Simulation summary

At the HSE06 hybrid DFT level, Zr2La2O5Te2 (I4/mmm) (at 6 GPa) shows a cell volume per atom of 19.1 Å³ per atom.